Computed values

DFT-r2SCAN run on tetragonal BaLaO in P4/nmm, (001) slab finished: surface energy per unit area = 0.4 J/m^2
DFT-r2SCAN run on Sc6Co5 in I4/mmm finished: square root of the Fermi-surface average of v_F² = 4.63 10⁵ m/s, a-axis plasma frequency = 3.90 eV, plasma frequency along the b axis = 3.90 eV, unscreened plasma frequency along c = 3.03 eV
r2SCAN+rVV10 run on A15 Nb3Pt, (211) slab finished: WF = 4.1 eV
DFT-r2SCAN run on tetragonal ThSbTe in P4/nmm finished: magnetization M = 0.0 Bohr magnetons per atom